Computed values

derived from HSE06, and from the study of a defect (r2SCAN+rVV10, against HSE06's band edges, with one trapped carrier's self-interaction removed) predicts that a C-for-As substitution (C_As) in Sr3Al2As4 [C2/c] has a formation energy of ionised C at the valence-band top of 2.70 eV.

r²SCAN gives the (0001) surface of Ta5Si3B [P6_3/mcm] a work function of 3.6 eV.

HSE gives Ca7AgV8O16 [C2] a density of 4.74 g/cm³ and an energy above competing phases of 100 meV/atom.

optB86b-vdW gives Ba2PtAl [R3m] an energy of formation of -0.6 eV/atom.

r²SCAN predicts that Ni2TiO4 (nickel orthotitanate) [Fd-3m] has a shear modulus of 73 GPa and a Young's modulus of 195 GPa.

r²SCAN gives MnRu6Si5 [Cmmm] an energy of formation of -0.6 eV/atom.

r²SCAN predicts that the (001) surface of Hf4TiN4 [I4/m] (remark: on (001), O next to Hf, H to Hf and N) has a barrier to splitting adsorbed H2O in r2SCAN of 0.59 eV and a transition-state energy for splitting H2O in r2SCAN of -0.199 eV.

r2SCAN+rVV10 predicts that the (11-24) surface of TiAuAl [P6_3/mmc] has a surface energy of 1.9 J/m2.

r2SCAN+rVV10 gives the (10-11) surface of LaIr3Ge2 [P6/mmm] a surface energy of 1.7 J/m2.

r²SCAN predicts that BeCdSn2As4 [I-4] has an energy of formation of -0.2 eV/atom.

r²SCAN predicts that the (210) surface of YAlN2 [Pna21] has a surface energy of 1.6 J/m2.

the study of doping limits (r2SCAN+rVV10, against HSE06's band edges) predicts that In5P3Te3 [Pmm2] has a n-type doping limit below the conduction-band bottom of -0.27 eV and a p-type doping limit above the valence-band top of -0.44 eV.